{"formula": "the reaction CH3NCH2* → CH2NCH2* + H* on Cu(111)", "xc": "RPBE//rev-vdW-DF2", "activation energy from the adsorbed reactant [eV]": 1.48, "transition-state energy referenced to the vapor-phase reactant [eV]": 1.45}
{"formula": "decomposition of adsorbed SiH2N(CH3)2 to adsorbed N(CH3)2 and adsorbed SiH2 on the Mo(321) surface", "xc": "optB88-vdW//rev-vdW-DF2", "remark": "the same calculation in rev-vdW-DF2 missed its lab check", "activation energy from the adsorbed reactant [eV]": 0.34}
{"formula": "*SiCl3F → *SiCl2F + *Cl on CoSi2(111) (Si-terminated)", "xc": "r²SCAN+rVV10//rev-vdW-DF2", "remark": "the same calculation in rev-vdW-DF2 missed its lab check", "activation energy from the adsorbed reactant [eV]": 1.04, "transition-state energy referenced to the vapor-phase reactant [eV]": 0.63}
{"formula": "reaction Ru(C2H5)Cp(CO)* → Ru(C2H5)(CO)* + (Cp)* on Ru(10-11)", "xc": "optB88-vdW//rev-vdW-DF2", "remark": "the same calculation in rev-vdW-DF2 missed its lab check; a bond is so stretched that an adsorbate may be little more than its pieces; the barrier may be far too high, as the path may not begin at the reactant's lowest pose; the path may not begin at the reactant's pose", "activation energy from the adsorbed reactant [eV]": 0.95}
{"formula": "CH3CCH* dissociation to CH3CC* + H* at the (111) surface of rhodium", "xc": "optB88-vdW//rev-vdW-DF2", "remark": "the same calculation in rev-vdW-DF2 missed its lab check", "activation energy from the adsorbed reactant [eV]": 1.09, "transition-state energy referenced to the vapor-phase reactant [eV]": -1.62}
{"formula": "the reaction cyclo[CH2CH2CHCHCH]* → CpH* + H* on Si-terminated tetragonal MoSi2(112)", "xc": "optB88-vdW//rev-vdW-DF2", "remark": "the same calculation in rev-vdW-DF2 missed its lab check; the surface itself rearranges", "activation energy from the adsorbed reactant [eV]": 0.99}
{"formula": "CHOH* dissociation into CH* + OH* on the nitrogen-terminated (10-11) surface of ε-TaN", "xc": "optB88-vdW//rev-vdW-DF2", "remark": "the same calculation in rev-vdW-DF2 missed its lab check", "activation energy from the adsorbed reactant [eV]": 0.01}
{"formula": "reaction Rh(acac)(CO)* → Rh(CO)* + acac* on Si-terminated MnP-type RhSi(011) (axes b < a < c)", "case": "acac: acetylacetonate", "xc": "r²SCAN+rVV10//rev-vdW-DF2", "remark": "the same calculation in rev-vdW-DF2 missed its lab check", "activation energy from the adsorbed reactant [eV]": 1.12}
{"formula": "splitting of SiH3OH* into SiH3* and OH* on the Mo5Si3(110) surface with silicon as the outermost layer", "xc": "rev-vdW-DF2", "remark": "this method missed its lab check", "activation energy from the adsorbed reactant [eV]": 1.19, "transition-state energy referenced to the vapor-phase reactant [eV]": -0.17}
{"formula": "formation of cyclo[C(CH2CH3)CH2CH2CH2CH2]* and H* from cyclo[CH(CH2CH3)CH2CH2CH2CH2]* on the Ni(111) facet", "xc": "r²SCAN+rVV10//rev-vdW-DF2", "remark": "the same calculation in rev-vdW-DF2 missed its lab check", "activation energy from the adsorbed reactant [eV]": 1.11, "transition-state energy referenced to the vapor-phase reactant [eV]": 0.22}
{"formula": "CHCHCHCHC* → CHCCHCHC* + H* on the Al-terminated θ-CuAl2(001) surface", "xc": "optB88-vdW//rev-vdW-DF2", "remark": "the same calculation in rev-vdW-DF2 missed its lab check", "activation energy from the adsorbed reactant [eV]": 0.71}
{"formula": "decomposition of adsorbed CCN to adsorbed CN and adsorbed atomic carbon on Al/Co-terminated CoAl(110)", "xc": "r²SCAN+rVV10//rev-vdW-DF2", "remark": "the same calculation in rev-vdW-DF2 missed its lab check; the slab's lower magnetic state isn't used", "activation energy from the adsorbed reactant [eV]": 1.13}
{"formula": "CHC(ads) → C2(ads) + H(ads) on Si-terminated C54-phase TiSi2(111)", "xc": "optB88-vdW//rev-vdW-DF2", "remark": "the same calculation in rev-vdW-DF2 missed its lab check; the surface itself rearranges", "activation energy from the adsorbed reactant [eV]": 1.23}
{"formula": "the reaction SiHN(CH3)2* → SiN(CH3)2* + H* on Si-terminated TiSi(210) (axes b < c < a)", "xc": "r²SCAN+rVV10//rev-vdW-DF2", "remark": "the same calculation in rev-vdW-DF2 missed its lab check", "activation energy from the adsorbed reactant [eV]": 0.61}
{"formula": "the reaction CH3CCH* → CH3CC* + H* on Si-terminated TaSi2(10-12)", "xc": "RPBE//rev-vdW-DF2", "remark": "the surface itself rearranges", "activation energy from the adsorbed reactant [eV]": 1.14, "transition-state energy referenced to the vapor-phase reactant [eV]": -0.52}
{"formula": "reaction Si2H6* → 2 SiH3* on Ni/Si-terminated NiSi(111) precovered with 2.6 Si per nm²", "case": "slab area 1.16 × 10⁻¹⁴ cm² per cell", "xc": "r²SCAN+rVV10//rev-vdW-DF2", "remark": "the same calculation in rev-vdW-DF2 missed its lab check on clean surfaces' barriers", "activation energy from the adsorbed reactant [eV]": 0.62, "reverse reaction barrier with respect to separately adsorbed products [eV]": 1.76, "transition-state energy referenced to the vapor-phase reactant [eV]": 0.25}